{"formula": "Sb in a dilute Cu–Sb alloy at 300 °C", "xc": "LDA", "solute-vacancy binding energy [eV]": 0.597, "exchange barrier [eV]": 0.490, "activation energy of the solute's diffusion [eV]": 1.66, "log10 of the solute's D in cm²/s": -16.65}